[LAK on r2SCAN geometries] low-density a-InGaZnO₄ model with ρ = 5.53 g·cm⁻³, O atom (bonded to 2 In and 1 Zn; 3.04 Å from the defect) (the lower in coupling of 2 such) at an O vacancy holding one H (charge +1; as H on metal; the missing O was bonded to 3 In and 1 Zn; nearest metals In at 1.8 Å, In at 2.5 Å, In at 2.8 Å, In at 2.9 Å and Zn at 3.0 Å) (remark: such values missed their lab check; a learned potential made the glass): nuclear quadrupole coupling constant C_Q of ¹⁷O = 4.74 MHz